PET-OMat-S (machine-learned potential) predicts that Nb5Mo in P4/mmm has a min. optical phonon freq. at Γ (imag. as negative) of 43.94 cm⁻¹.
PET-OMAD-S (machine-learned potential) gives tetragonal ScZrV2As2 in I4mm, no. 107 a VRH shear modulus G of 62.97 GPa, a Young's modulus (Voigt–Reuss–Hill average) of 164.4 GPa, a second-order elastic constant C11 of 183.7 GPa, a second-order elastic constant C12 of 151.1 GPa, a second-order elastic constant C13 of 85.06 GPa and a second-order elastic constant C33 of 256.9 GPa.
DFT (r2SCAN) predicts that HfZr3C4 in Pm-3m (on the lattice of HfNb3C4) has a nearest-neighbor distance averaged over all atoms of 2.258 Å and a mean distance d_avg of the 6 nearest atoms from the Zr site of 2.258 Å.
DFT-PBEsol gives tetragonal ordered Mg0.5Hg0.5Se in I-42d, no. 122 (-1% uniaxial strain along [001]) a theoretical direct band gap of 0.701 eV.
MGGAC predicts that TiIrP in F-43m has an average electron effective mass of 0.59 m₀.
DFT-PBEsol predicts that B2 TiCo (+3% biaxial strain in the (110) plane, other dimensions held) has a min. optical phonon freq. at Γ (imag. as negative) of 204.0 cm⁻¹.
r2SCAN+SOC predicts that ZnRuAs in P4/nmm has a formation energy of -0.2 eV atom⁻¹.
r2SCAN+SOC predicts that monoclinic Cu2GeS2Te in Cm, no. 8 has a mean atomic volume of 21 Å³ per atom.
PET-MAD-S 1.6 (machine-learned potential) gives cubic Ba4Po3S in Pm-3m, no. 221 a longitudinal wave speed cL in a polycrystal of 3.077 km/s, a polycrystalline transverse sound velocity of 1.771 km/s and an elastic Debye temperature θD of 167.3 K.
hybrid DFT (HSE06) predicts that MgIn2Se4 in Fd-3m has a mass density of 5.209 g/cc, a nearest-neighbor distance averaged over all atoms of 2.643 Å, a cell parameter a of 11.33 Å and a mean distance d_avg of the 6 nearest atoms from the In site of 2.749 Å.
DFT (r2SCAN) gives orthorhombic Hg3Zn2Se2Te3 in Imm2, no. 44 (remark: doubtful: two programs disagree under PBEsol) a unit-cell edge length c of 31.20 Å.
DFT-PBEsol gives monoclinic Pd2Cl3F5 in Cm, no. 8 a formation energy of -0.9 eV atom⁻¹.
DFT (r2SCAN) predicts that tetragonal CaZrPt2Al in I-4m2, no. 119 has a formation energy of -1.0 eV atom⁻¹.
DFT-PBEsol predicts that triclinic Ba2AlGa3O8 in P1, no. 1 has a bulk modulus of 76 GPa.
HSE03 gives TaTiNb4Si4 in P4/m a mean atomic volume of 16 Å³ per atom.
r2SCAN+rVV10 predicts that LaIr3Pt2 in P6/mmm has a mean atomic volume of 18 Å³ per atom.
DFT (LDA) predicts that rhombohedral BaPdInGa in R3m, no. 160 has a DOS near EF (about ±0.2 eV) of 0.740 states/eV per atom and an average Fermi velocity of 4.154 10⁵ m/s.
DFT (LDA) gives AgCuGa2Te3S in Cm (+3% biaxial strain in the (001) plane) a mean atomic volume of 25 Å³ per atom.
rev-vdW-DF2 gives orthorhombic AgC2N3 (silver(I) dicyanamide) in Cmcm, no. 63 an average electron effective mass of 0.40 m₀.
LDA+SOC predicts that cubic Fr2NaTlF6 in Fm-3m, no. 225 has a directionally averaged hole effective mass (harmonic mean) of 1.150 m₀, a VRH shear modulus G of 22.24 GPa, a Young's modulus (Voigt–Reuss–Hill average) of 57.56 GPa, a second-order elastic constant C11 of 77.16 GPa and a second-order elastic constant C12 of 31.22 GPa.
rVV10 gives Pt3S4Se2 in P3m1 a VRH shear modulus G of 33.50 GPa, a Young's modulus (Voigt–Reuss–Hill average) of 82.87 GPa, a second-order elastic constant C11 of 178.6 GPa, a second-order elastic constant C12 of 55.77 GPa, a second-order elastic constant C13 of 31.80 GPa and a second-order elastic constant C33 of 34.95 GPa.
DFT (r2SCAN) gives orthorhombic RuPtGeSi in Pmc21, no. 26 a mass density of 11.12 g/cc, a nearest-neighbor distance averaged over all atoms of 2.432 Å, a cell parameter a of 3.220 Å, a unit-cell edge length b of 6.449 Å, a unit-cell edge length c of 5.709 Å and a mean distance d_avg of the 10 nearest atoms from the Ru site of 2.669 Å.
hybrid DFT (HSE06) gives tetragonal AlSb2O4Br in P4/mmm, no. 123 a theoretical direct band gap of 2.582 eV and a median optical transition energy E_med of 7.055 eV.
r2SCAN+D3(BJ) gives infinite-layer SrCuO2 (+1.5% uniaxial strain along [100]) a DOS near EF (about ±0.2 eV) of 0.175 states/eV per atom and an average Fermi velocity of 6.874 10⁵ m/s.